Within Boltzmann equation in r²SCAN, Li2SiO3 (space group Cmc21) (temperature: 300) is found to have a lattice thermal conductivity (κxx + κyy + κzz)/3 at 300 K in r2SCAN of 13.4 W m⁻¹ K⁻¹, a lattice contribution to the thermal conductivity along the least conducting axis at 300 K, calculated by solving the BTE with the r²SCAN functional of 11.29 W m⁻¹ K⁻¹, a ratio of largest to smallest principal lattice thermal conductivity at 300 K from the phonon Boltzmann equation at the r²SCAN level of 1.41, a mean fractional phonon linewidth at T = 300 K from r²SCAN Boltzmann transport calculations of 1.40 % and a relative coherence contribution to the lattice thermal conductivity at 300 K (BTE, r2SCAN) of 3.00 %. Within r²SCAN+rVV10, cubic PtRb2 (space group #224) is found to have an E_f of 0.39 eV atom⁻¹.